PBE run on wurtzite cadmium sulfide (P6_3mc), under an applied pressure of 4 GPa finished: lowest optical phonon frequency at Γ (imaginary shown as negative) = 36.75 cm-1
PBEsol run on MgZnO2 (R-3m), ε_[1-100] = +1%, uniaxial finished: lowest optical phonon frequency at Γ (imaginary shown as negative) = 157.1 cm-1
PBEsol run on InAl2P3 (P3m1) finished: lowest optical phonon frequency at Γ (imaginary shown as negative) = 63.36 cm-1, average high-frequency dielectric constant = 9.042
SevenNet-l3i5 (machine-learned potential) run on Cu2ClF (P4/mmm) (remark: doubtful: it relaxed to a cell whose proportions differ from the given one's by over 8%) finished: lowest optical phonon frequency at Γ (imaginary shown as negative) = -120.5 cm-1
PBE run on GeSnO3 (Amm2) finished: lowest optical phonon frequency at Γ (imaginary shown as negative) = -218.6 cm-1, average high-frequency dielectric constant = 5.433, zero-frequency electronic refractive index (directional average) = 2.331
EAM (force field) run on L10 NiFe (P4/mmm) finished: lowest optical phonon frequency at Γ (imaginary shown as negative) = 376.2 cm-1
PET-OMat-S (machine-learned potential) run on CdCoSe2 (R3m) finished: lowest optical phonon frequency at Γ (imaginary shown as negative) = 47.12 cm-1
PET-OMat-S+D3(BJ) (machine-learned potential) run on ScCl3 (R-3), +1.5% biaxial strain in the (0001) plane finished: lowest optical phonon frequency at Γ (imaginary shown as negative) = 77.71 cm-1